hydroxylated α-Al2O3(0001) surface bearing 15.3 bridging OH per nm², reaction O-H* + O-Zr(OH)3* → (O)2Zr(OH)2* + H2O (condensation; following O-H* + ZrCl4 → O-ZrCl3* + HCl and then O-ZrCl3* + H2O → O-ZrCl2(OH)* + HCl and then O-ZrCl2(OH)* + H2O → O-ZrCl(OH)2* + HCl and then O-ZrCl(OH)2* + H2O → O-Zr(OH)3* + HCl; the grafted Zr is bonded to one O and two OH of the surface), 1.37 nm² surface cell by HSE06-D3(BJ)//r²SCAN+rVV10 => energy of the slab's lowest unoccupied state relative to the vacuum level after reaction and removal of any gas-phase product -0.99 eV
α-cristobalite SiO2(101) surface with 4.9 single silanol groups/nm², reaction Zr-O-H* + Zr(NMe2)4 → Zr-O-Zr(NMe2)3* + HNMe2 (next cycle's ligand exchange; following O-H* + ZrCl4 → O-ZrCl3* + HCl and then O-ZrCl3* + H2O → O-ZrCl2(OH)* + HCl and then O-ZrCl2(OH)* + H2O → O-ZrCl(OH)2* + HCl and then O-ZrCl(OH)2* + H2O → O-Zr(OH)3* + HCl; the grafted Zr is bonded to one O and one OH of the surface), 1.63 nm² surface cell by HSE06-D3(BJ)//r²SCAN+rVV10 => energy of the slab's lowest unoccupied state relative to the vacuum level after reaction and removal of any gas-phase product -1.26 eV
β-Si3N4(0001) with 6.0 NH2 and 6.0 NH per nm², reaction N-H* + AlH3(NEtMe2) → N-AlH2(NEtMe2)* + H2 (first ligand exchange), 1.50 nm² cell by HSE06-D3(BJ)//r²SCAN+rVV10 => energy of the slab's lowest unoccupied state relative to the vacuum level after reaction and removal of any gas-phase product -0.55 eV
otherwise H-covered AlN(0001) surface, reaction B(C2H5)3(g) + NH2* → NH(B(C2H5)2)* + C2H6(g) (exchange with a surface group; the two bonds swap partners) at a surface Al atom, H on three top atoms in four, a neighbouring Al bears H, 1.00 nm² cell by r²SCAN+rVV10 (remark: its k-points omit Γ, so the gap may be too wide; the surface rearranged as it relaxed) => energy of the slab's lowest unoccupied state relative to the vacuum level after reaction and removal of any gas-phase product -3.19 eV
(2×1) dimer reconstruction of silicon (100) bearing one chemisorbed hydrogen atom on each dimer atom, reaction Si-H* + SiH3Me → Si-SiH2Me* + H2 (ligand exchange on a hydrogen-ended surface), 1.18 nm² surface cell by r²SCAN+rVV10 (remark: its k-points omit Γ, so the gap may be too wide) => energy of the slab's lowest unoccupied state relative to the vacuum level after reaction and removal of any gas-phase product -3.40 eV
bixbyite-structured Y2O3 (111) surface without adsorbates, etch step *Y + *OH + HF(g) → *Y-F + H2O(g) (HF turning OH into H2O; once the site has reacted with 1 HF), 1.94 nm² supercell by HSE06-D3(BJ)//r²SCAN+rVV10 => slab LUMO energy vs. vacuum after reaction, with any gas-phase product removed -2.02 eV
diamond(111) with one H on each top C atom, etch step (*C)3CH + HF(g) → (*C)3CF + H2(g) (HF replacing H), 0.88 nm² supercell by r²SCAN+rVV10 (remark: its k-points omit Γ, so the gap may be too wide) => slab LUMO energy vs. vacuum after reaction, with any gas-phase product removed -0.87 eV
(111) surface of germanium with every outermost atom terminated by a single hydrogen atom, etch step (*Ge)GeH3 + H2O(g) → *GeH + GeH3(OH)(g) (H2O breaking the last Ge-Ge back bond), 1.25 nm² supercell by HSE06-D3(BJ)//r²SCAN+rVV10 (remark: its k-points omit Γ, so the gap may be too wide) => slab LUMO energy vs. vacuum after reaction, with any gas-phase product removed -3.05 eV